formula & space group & functional & absorption of a small sphere in water (400 to 700 nm) [μm²/μm³] & absorption of a small sphere in water (700 to 1350 nm) [μm²/μm³] \\
\hline
Ca$_{2}$Zn$_{2}$Ga & C2/m, No. 12 & r2SCAN & 25 & 5.6 \\